Simulation summary

EAM (force field) gives Ni3PtCu4 (P2/m) a wavenumber of the lowest-lying optical phonon at the Brillouin zone centre (negative if imaginary) of 87.90 cm⁻¹.
hybrid DFT (HSE06) gives Cu2CdSiS2Te2 (C2, #5) an onset of the high-absorption region (α ≥ 10/μm) of 2.699 eV, a R at 589 nm of 27.07 %, a refractive index n (λ = 589 nm) of 3.163, a k at 589 nm of 0.133, a refractive index n (λ = 193 nm) of 2.163 and a k at 193 nm of 1.889.